Simulation summary

Within r2SCAN+rVV10, the etch step (*Si)(*SiH)SiCl2 + HCl(g) → (*SiH)SiCl3 + *SiH (HCl breaking the Si-Si back bond; once the site has reacted with 1 HCl) on Si(110), with one H on each top Si atom (1.25 nm² cell) is found to have a d(Si–Cl) of the new bond in the product of 2.05 angstrom and a d(Si–H) of the new bond in the product of 1.49 angstrom. the reaction CH2CH* + O* → C2H2* + OH* on the Rh(111) surface was studied in rev-vdW-DF2 (remark: a lower path, on which other bonds change too, may exist), where its breaking C-H bond distance at the TS equals 1.41 angstrom, its forming H-O bond distance at the TS equals 1.35 angstrom, its magnitude of the imaginary vibrational wavenumber at the saddle point, slab kept rigid equals 1573 1/cm, its net Bader charge of the adsorbate at the transition state equals -0.86 e and its ΔZPE‡ (forward) equals -0.13 eV. a single Sc vacancy at the Sc-terminated ScAl(111) surface (CsCl type) (ideal cut, lowest-energy termination) was studied in PBEsol (remark: the same calculation in r2SCAN missed its lab check on pure metals' adatoms; this ideal face wouldn't be stable in equilibrium), where its barrier height for migration equals 1.41 eV and its total activation energy of diffusion (E_form + E_mig), stoichiometric crystal at 300 °C equals 1.73 eV. dissociative electron attachment to gas-phase Fe(CO)4(NH3) producing Fe(CO)4⁻ and NH3 was studied in r2SCAN-D4//ωB97X-D3(BJ) (remark: not checked against measurements; the double hybrid and the other functionals disagree), where its reaction threshold energy from thermochemistry at 0 K equals -1.45 eV. A Cl atom (bonded to 3 Ir of the surface) of reacted BCl3 (split into BCl2 (on Ir) and Cl (on Ir)) on bare Ir(111) (coverage 0.98 per nm²) was studied in r2SCAN ΔSCF on r2SCAN+rVV10 geometries (remark: its lab check passed, but had no case like this; other products may be lower), where its Cl 2p3/2 binding energy (referenced to the Fermi level, calibrated to one measured line) equals 198.74 eV. Within r2SCAN, the 8 non-hydroxyl O atoms (those within 4 Å of the defect) at interstitial H (charge -1; as a hydroxyl; nearest metals In at 2.5 Å, In at 2.5 Å, In at 2.6 Å, Zn at 2.9 Å and Ga at 3.1 Å) in amorphous InGaZnO4 (remark: not checked against measurements; a learned potential made the glass; metals trap two of the electrons, and in HSE06 such forms are almost never as stable as charge +1; includes a lasting rearrangement of the glass; without the cell's charged background, about 0.2 eV higher per unit of positive charge) is found to have an average O 1s XPS binding-energy shift (initial-state approximation, referenced to the same atoms without the defect) of -0.10 eV. The band of the rock of CH3 bonded to C (the 2nd highest in wavenumber of 4 such; 3 modes per cell) at the reacting site after the step Ge-H* + Hf(NEtMe)4 → Ge-Hf(NEtMe)3* + HNEtMe on Ge(100)-(2×1), with one H on each dimer atom (1.3 nm² cell) was studied in r2SCAN+rVV10 (remark: the product may have lower forms), where its harmonic freq. (intensity-weighted avg.) equals 900 1/cm and its ω_harm (D in place of H) equals 737 1/cm. Within CCSD(T)//ωB97X-D3(BJ), the gas-phase dissociative ionization e⁻ + BH2(NEtMe) → BH(NEtMe)⁺ + H + 2 e⁻ (remark: not checked against measurements) is found to have a reaction threshold energy from thermochemistry at 0 K of 10.74 eV.